We ran r2SCAN meta-GGA on Al2Ge2O7 (space group C2/c) and found that its depth of the self-trapped hole's level is 2.94 eV, its hole self-trapping energy is 1.00 eV and its depth of the level of a hole self-trapped on O is 2.94 eV.